Simulation summary

hydroxylated α-Al₂O₃(0001) surface with 15.3 bridging OH groups per nm², C atom (in a molecule with no bond to the surface; bonded to 2 H, O and C) of intact adsorbed BuOH, coverage 0.73 per nm²
functional: HSE06 ΔSCF on r²SCAN+rVV10 geometries
C 1s binding energy (referenced to the vacuum level of the adsorbate-free surface, calibrated to one measured line): 291.07 eV

W in place of Ti at the (131) twin boundary in C54-phase TiSi₂, 1.37 solute atoms per nm², with a the shortest axis and c the longest
functional: r2SCAN
remark: the solute's site lies off the boundary plane
shortest W–Si interatomic distance: 2.55 angstrom
shortest W–Ti interatomic distance: 3.15 angstrom
Q_Bader of solute W: 0.16 e
normal expansion relative to the clean grain boundary: -0.02 angstrom